Task: estimate the r²SCAN on HSE06 geometries result for F on C's site next to a vacancy of C in 4H-SiC (P63mc) (4H polytype, charge +2, spin 1/2, on the quasi-cubic site of C and the quasi-cubic site of C, about C1 symmetry, nucleus: C with 4 Si at 1.87 to 1.89 Å, 1.87 Å from the atom with the most spin) (remark: in a test radical the isotropic part was over 25% off the all-electron value).
Answer: isotropic ¹³C hyperfine coupling constant 30.9 MHz and anisotropic ¹³C HFC A$_{aniso}$ (A∥ = A$_{iso}$ + 2A_aniso) 5.63 MHz

Task: estimate the DD-PBE0 on HSE06 geometries result for Mg on C's site in C (Fd-3m) (charge 0, spin 1, about C3v symmetry, nucleus: C with 4 C at 1.53 to 1.55 Å, 2.3 Å from the atom with the most spin, mean of 9 alike).
Answer: isotropic ¹³C hyperfine coupling constant 12.8 MHz, anisotropic ¹³C HFC A$_{aniso}$ (A∥ = A$_{iso}$ + 2A_aniso) 2.48 MHz and Voronoi spin population of the atom 0.036 electrons